- Al4ZrTiO10 (space group Amm2), neutral Al vacancy (site 2 of 2), 48-atom cell: mBEEF cell spin magnetic moment 3.001 Bohr magnetons, maximum site-projected spin moment 0.688 Bohr magnetons
- CoSb2O3Br2, Pb substituting for Sb in a sheet, 12.5% Pb: PBEsol+U (remark: not the ground state) cell spin magnetic moment 13 Bohr magnetons, maximum site-projected spin moment 2.778 Bohr magnetons
- kesterite CZGeS (space group I-4), Mn_Zn, 1 out of 5: DFT (PBEsol) cell spin magnetic moment 5 Bohr magnetons, maximum site-projected spin moment 3.938 Bohr magnetons
- ZnTe (space group P6422), Ta substituting for Zn, 1 in 12: DFT (PBEsol) (remark: doubtful: the cell isn't fully relaxed) cell spin magnetic moment 1 Bohr magnetons, maximum site-projected spin moment 0.613 Bohr magnetons
- Bi2KMg2Na (space group P4mm), Ge_Bi (site 1 of 2), 1 out of 8: DSH (remark: doubtful) cell spin magnetic moment 1 Bohr magnetons
- ordered ZnS0.75Se0.25 (space group Pmc21), Ga_Zn (site 2 of 4), 1 out of 16: CAM-B3LYP (remark: doubtful) cell spin magnetic moment 0.500 Bohr magnetons, maximum site-projected spin moment 0.150 Bohr magnetons
- tetragonal strontium molybdate(VI), Cd_Mo, 1 out of 4: DFT (PBEsol) (remark: doubtful: it relaxed to a cell whose proportions differ from the given one's by over 8%) cell spin magnetic moment 3.999 Bohr magnetons, maximum site-projected spin moment 0.615 Bohr magnetons
- copper(I) dicyanamide (CuC2N3) (space group Cmcm), Pt_Cu, 1 out of 6: rev-vdW-DF2 (remark: doubtful: the moment doesn't fit the electron count, so bands are partly filled on this k-mesh) cell spin magnetic moment 0.875 Bohr magnetons, maximum site-projected spin moment 0.343 Bohr magnetons